PET-MAD-S 1.6 (machine-learned potential) predicts that Mg2Ni3Si Laves phase (-3% [0001] uniaxial strain, lateral dimensions fixed) has a strain-induced change in total energy of 10.54 meV per atom and a uniaxial stress (+ tensile, − compressive) of -9.005 GPa. HSE06 gives ordered InP0.25As0.25Sb0.5 (C2) (remark: doubtful: it includes the strain energy of another functional's geometry) an energy relative to the P-4m2 ordering of -6.298 meV per atom. r²SCAN predicts that Ni2CuGa (P4/mmm) has a bulk modulus B0 of 188 GPa. AM05 predicts that CsS3Cl (R3m) (remark: doubtful) has a conduction-band effective mass of 4.75 m₀. r²SCAN predicts that ordered NbW0.5Mo0.5 (P4/mmm) has a cell parameter a of 3.221 Å, a c-axis length of 6.463 Å, a calculated density of 11.53 g/cc and an avg. NN distance rNN of 2.790 Å. vdW-DF-cx gives Zr3PtS8 (P-3m1) (remark: doubtful: it includes the strain energy of another functional's geometry) a formation energy of -1.6 eV atom⁻¹. OFR2 gives Pt2CuAl (P2/m) a formation energy of -0.5 eV atom⁻¹. GGA-PBEsol predicts that FeNi2Ga (P4/mmm) (at a pressure of 5 GPa) has a cell parameter a of 3.541 Å, a c-axis length of 3.515 Å, a calculated density of 9.153 g/cc, an avg. NN distance rNN of 2.495 Å, a shortest bond length from Ga to its first coordination sphere of 2.495 Å and a longest Ga bond length in the first coordination shell of 2.504 Å. PBE0 gives ordered MgS0.125Se0.875 (P3m1) a calculated band gap Eg of 4.4 eV. r²SCAN+D3(BJ) predicts that InGa7Se7S (P3m1) has a V/N of 25 A^3/atom. r²SCAN predicts that Ta2OsIr2NiZn2 (C222) (at a pressure of 5 GPa) has a longest Zn bond length in the first coordination shell of 2.956 Å and a relative volume variation of -1.884 %. WC predicts that TiCrAs2 (Pmc21) (in the TiMoAs2 lattice) has a calculated band gap Eg of 0.0 eV.